{"formula": "loss of one H atom from adsorbed Ti(NH3)I to the N/Ti-terminated TiN(100) surface, leaving Ti(NH2)I* and H*", "xc": "rev-vdW-DF2", "remark": "this method puts whole depositions too far uphill", "reaction energy at infinite separation of the adsorbed species [eV]": -0.74}
{"formula": "clean Ru(0001)", "case": "reaction TaCl5 → TaCl4* + Cl*, lateral cell area: 1.01 nm²", "xc": "rev-vdW-DF2//r²SCAN+rVV10", "remark": "not checked against measurements", "reaction energy from the separated reactants to the adsorbed products, with the surface annealed [eV]": -4.12}
{"formula": "reaction Ta(N(CH3)2)2* → Ta(CH3NCH2)(N(CH3)2)* + H* on Al-terminated Al3Ta(110)", "xc": "r²SCAN+rVV10//rev-vdW-DF2", "remark": "this method puts whole depositions too far uphill", "reaction energy at infinite separation of the adsorbed species [eV]": -0.01}
{"formula": "non-crystalline RuO2 skin on Ru(0001) carrying 3.8 OH groups per nm² (native oxide of ruthenium, modelled)", "case": "reaction SiMe3(NMe2) → C5H14NSi* + H* (by C-H scission; SiMe3(NMe2) = (dimethylamino)trimethylsilane), lateral cell area: 1.57 nm²", "xc": "RPBE//r²SCAN+rVV10", "remark": "not checked against measurements; its electronic state is in doubt; one patch of a glass that a learned potential made", "energy of the adsorbed products relative to the separated reactants [eV]": -0.49}
{"formula": "the reaction H2* → 2 H* on Mo(321) precovered with 13.5 H per nm²", "case": "1.11 nm² cell", "xc": "optB88-vdW//rev-vdW-DF2", "remark": "not checked against measurements", "reaction energy at infinite separation of the adsorbed species [eV]": -0.60}
{"formula": "non-crystalline SiO2 with 4.1 surface OH groups per square nanometer", "case": "reaction [C4H6O2]H* + RuO4 → [C4H6O2]ORuO2(OH)* at a full inhibitor layer of butanoic acid (bound by nPrCOOH + OH* → C4H7O2* + H2O; 3.4 per nm²), lateral cell area: 1.45 nm²", "xc": "HSE06-D3(BJ)//r²SCAN+rVV10", "remark": "not checked against measurements; one patch of a glass that a learned potential made; the slab has a lower form", "energy of the adsorbed products relative to the separated reactants [eV]": -2.12}
{"formula": "reaction EtCpH* → (EtCp)* + H* on Al-terminated RuAl(100)", "case": "EtCpH: 1-ethylcyclopentadiene", "xc": "rev-vdW-DF2", "remark": "not checked against measurements", "reaction energy at infinite separation of the adsorbed species [eV]": -0.05}
{"formula": "non-crystalline HfO2 with 6.7 surface OH groups per square nanometer", "case": "reaction iPrOH → OiPr* + H* (by O-H scission; iPrOH = isopropanol), lateral cell area: 1.19 nm²", "xc": "HSE06-D3(BJ)//r²SCAN+rVV10", "remark": "not checked against measurements; one patch of a glass that a learned potential made", "energy of the adsorbed products relative to the separated reactants [eV]": -1.04}
{"formula": "hydroxylated monoclinic ZrO2(-111), with 4.5 bridging OH per nm²", "case": "etch step *Zr + *OH + HCl(g) → *Zr-Cl + H2O(g) (HCl turning OH into H2O), 1.33 nm² cell", "xc": "HSE06-D3(BJ)//r²SCAN+rVV10", "remark": "not checked against measurements", "reaction energy from the separated reactants to the separated products [eV]": -0.69, "ΔE (separated reactants → separated products, best site) [eV]": -0.79, "reaction energy from the separated reactants to the adsorbed products, before desorption [eV]": -1.90, "energy to desorb the gaseous product [eV]": 1.21}
{"formula": "clean rutile SnO2(110) surface", "case": "etch step HCl(g) → Cl (on 1 Sn) + H (on 1 O) (HCl splitting its H-Cl bond, starting over Sn and O), periodic slab with a lateral area of 1.29 nm²", "xc": "HSE06-D3(BJ)//r²SCAN+rVV10", "remark": "not checked against measurements; sensitive to the slab's thickness", "ΔE (separated reactants → product) [eV]": -2.50}
{"formula": "dissociation of adsorbed CH3CNCH into adsorbed CH2CNCH and H on Ir(111)", "xc": "r²SCAN+rVV10//rev-vdW-DF2", "remark": "not checked against measurements", "reaction energy at infinite separation of the adsorbed species [eV]": -0.12}
{"formula": "splitting of CH2C(O)NC* into co-products CH2CO* and CN* on the (111) face of nickel", "xc": "optB88-vdW//rev-vdW-DF2", "remark": "not checked against measurements", "reaction energy at infinite separation of the adsorbed species [eV]": -0.04}
{"formula": "amorphous Ta2O5 with 4.7 OH per nm²", "case": "reaction Ru(C6H6)(chd) → Ru(C6H6)* + chd (Ru(C6H6)(chd) = (benzene)(1,3-cyclohexadiene)ruthenium), 1.27 nm² cell", "xc": "optB88-vdW//r²SCAN+rVV10", "remark": "not checked against measurements; one patch of a glass that a learned potential made; the slab has a lower form", "energy of the adsorbed products relative to the separated reactants [eV]": 0.33, "reaction energy from the separated reactants to the separated products [eV]": 1.07, "ΔE_des (gaseous product) [eV]": 0.74}
{"formula": "SiN(CH3)2* + H* → HN(CH3)2* + Si* on the Si-terminated PtSi(011) surface (b < a < c)", "xc": "rev-vdW-DF2", "remark": "not checked against measurements", "reaction energy at infinite separation of the adsorbed species [eV]": 0.32}
{"formula": "SiClN(CH3)2* → SiN(CH3)2* + Cl* on the Si-terminated C54-TiSi2(111) surface", "xc": "optB88-vdW//rev-vdW-DF2", "remark": "not checked against measurements", "reaction energy at infinite separation of the adsorbed species [eV]": 0.41}
{"formula": "reaction of a surface-bound acac ligand with one O adatom yielding surface-bound CH3C(O)CHC(CH2)O and OH on the (211) face of Rh", "case": "acac: acetylacetonate", "xc": "r²SCAN+rVV10//rev-vdW-DF2", "remark": "not checked against measurements; the slab's lower magnetic state isn't used", "reaction energy at infinite separation of the adsorbed species [eV]": -0.44}
{"formula": "elementary step NH3(ads) + Cl(ads) → NH2(ads) + HCl(ads) on the Si-terminated (111) surface of CoSi2", "xc": "RPBE//rev-vdW-DF2", "remark": "not checked against measurements", "reaction energy at infinite separation of the adsorbed species [eV]": 0.60}
{"formula": "clean Cu(111)", "case": "reaction [C4H9S]* + Ru(dmbd)(CO)3 → [C4H9S]Ru(dmbd)(CO)2* + CO (Ru(dmbd)(CO)3 = tricarbonyl(2,3-dimethylbutadiene)ruthenium) at a full inhibitor layer of butanethiol (bound by BuSH → C4H9S* + ½ H2; 6.1 per nm²), less one molecule per cell,, lateral cell area: 1.48 nm²", "xc": "optB88-vdW//r²SCAN+rVV10", "remark": "not checked against measurements; a spectator ligand has slipped on or left its metal", "energy of the adsorbed products relative to the separated reactants [eV]": 2.61, "reaction energy from the separated reactants to the separated products [eV]": 2.34}
{"formula": "reaction Al(CH3)3Br* + ScBr2* → Al(CH3)2Br* + Sc(CH3)Br2* on the Al/Sc-terminated Al3Sc(111) surface", "xc": "RPBE//rev-vdW-DF2", "remark": "this method puts whole depositions too far uphill; an adsorbate has partly split", "reaction energy at infinite separation of the adsorbed species [eV]": -0.46}
{"formula": "decomposition of adsorbed SiCl2N(C(CH3)(NCH3))(CH3) to adsorbed SiClN(C(CH3)(NCH3))(CH3) and adsorbed Cl over the Ru/Si-terminated (110) surface of RuSi in the CsCl structure", "xc": "r²SCAN+rVV10//rev-vdW-DF2", "remark": "not checked against measurements", "reaction energy at infinite separation of the adsorbed species [eV]": 0.33}
{"formula": "amorphous-phase Hf2Si2O5N2", "case": "reaction Hf-N + NH3 → Hf-NH2 + H-N of one molecule with one Hf-N bond, at one 2.01 Å bond picked for a low transition state and for a low product, with the attacked Hf bonded to 4 O and 2 N, and the leaving N to 2 Si and 1 Hf at angles of 121° and 138° to the bond", "xc": "rev-vdW-DF2 on r²SCAN+rVV10 geometries", "remark": "the same calculation in r2SCAN+rVV10 missed its lab check on reaction energies; a learned potential made the glass; other bonds change too; the search is unsure in glasses with a metal; the attacked bond doesn't fully break", "overall reaction energy from the free gas molecule and guest-free glass to the product (negative if downhill) [eV]": -1.32}
{"formula": "fragmentation of surface-bound CCN into surface-bound CN and a carbon adatom on the silicon-terminated (011) face of MnP-type RhSi (axes chosen so that b < a < c)", "xc": "optB88-vdW//rev-vdW-DF2", "remark": "not checked against measurements", "reaction energy at infinite separation of the adsorbed species [eV]": 0.61}
{"formula": "clean W(110)", "case": "reaction Mo(NMe2)4 → C8H23MoN4* + H* (by C-H scission; Mo(NMe2)4 = tetrakis(dimethylamido)molybdenum) at a full inhibitor layer of acetic acid (bound by AcOH → C2H3O2* + ½ H2; 7.4 per nm²), less one molecule per cell,, lateral cell area: 1.48 nm²", "xc": "r²SCAN+rVV10", "remark": "not checked against measurements; a product has no bond to the surface, and might desorb; the inhibitors move aside, over an unknown barrier", "energy of the adsorbed products relative to the separated reactants [eV]": 0.32}
{"formula": "amorphous MoO3 with 4.1 OH per nm² (a model of molybdenum's native oxide)", "case": "reaction [C2H5O]* + Hf(NMe2)4 → NMe2* + [C2H5O]Hf(NMe2)3 (Hf(NMe2)4 = tetrakis(dimethylamido)hafnium) at a full inhibitor layer of ethanol (bound by EtOH + OH* → C2H5O* + H2O; 3.4 per nm²), 1.46 nm² cell", "xc": "optB88-vdW//r²SCAN+rVV10", "remark": "not checked against measurements; one patch of a glass that a learned potential made", "energy of the adsorbed products relative to the separated reactants [eV]": -2.21, "reaction energy from the separated reactants to the separated products [eV]": -0.59}